Formula; Symmetry; Functional; Bulk elastic modulus [GPa]
CsBaN₃O₆; No. 146; PBEsol; 16
Hg₂Ge₂P₃Bi; No. 5; r2SCAN; 61
Rb₃RhH₆; No. 225; PET-OMat-S (machine-learned potential); 21
YPdAl5; P4/mmm; MACE-MPA-0 (machine-learned potential); 91
MgZnGeSeS₃; No. 1; r2SCAN; 42
CaMgAu₂In₂; No. 164; PET-MAD-S 1.6 (machine-learned potential); 61
MgHg₃ZnTe₅; No. 160; PBEsol; 42
CuTlSSe; No. 24; PET-MAD-S 1.6 (machine-learned potential); 62
AgCuC2; C2/m; r2SCAN; 146
TiZn5; Cmmm; HSE06; 93
V2IrCu; P4/mmm; PBEsol; 226
Ca₂PbBr₆; No. 12; rVV10; 18
FrTl2NbSe4; I-42m; PET-MAD-S 1.6 (machine-learned potential); 19
Zr₆GaSb; No. 200; PET-OMat-S (machine-learned potential); 95
K₄Ba₄As₃P; No. 215; PBEsol; 25
Zr₂Ti₂PbSb; No. 107; PBEsol; 119
In₄AlGaAs₄Sb₂; No. 1; PET-OMAD-S (machine-learned potential); 52
PbGeSi₈; No. 160; PET-MAD-S 1.6 (machine-learned potential); 74
CsBeSb; No. 187; PBEsol; 32
MgHf₃N; No. 221; SevenNet-0 (machine-learned potential); 154
CaMgSi; F-43m; PET-MAD-S 1.6+D3(BJ) (machine-learned potential); 50
MgYNi₂Ga₂; No. 164; PET-OMat-S (machine-learned potential); 91
MgMoBr₆; No. 148; r2SCAN; 28
BaLaPd₆Au₄; No. 71; r2SCAN; 119
CaPt₃P; No. 99; HSE06; 152
Pd2Cu3In3; P-62m; HSE06; 107
PbSiO₄; No. 13; r2SCAN; 194
CsNaY2Se4; P-6m2; PET-OMAD-S (machine-learned potential); 38
Zr₃AuZn₂; No. 123; r2SCAN; 122
SrAgSi₃; No. 107; r2SCAN; 78
Na2AuH5; I4mm; PET-OMat-S (machine-learned potential); 18
Ca₂IrGaN; No. 123; PET-OMat-S (machine-learned potential); 78